| compound | symmetry | case | method | result |
|---|---|---|---|---|
| ε-InSe | - | +1% [11-20] uniaxial strain | MACE-MPA-0+D3(BJ) (machine-learned potential) | cell volume per atom 30 Å^3/atom |
| triclinic MgZnSeS | P1 | using the MgCdSeS cell parameters | HSE06 | computed smallest direct gap 2.384 eV |
| tetragonal SrPdZn3 | I4mm | - | r2SCAN+rVV10 | density of states N(E) averaged over approximately E_F ± 0.2 eV 0.424 states/eV per atom |
| trigonal InAl2P3 | P3m1 | +1% (0001) biaxial strain | GFN1-xTB (tight binding) | cell volume per atom 23 Å^3/atom |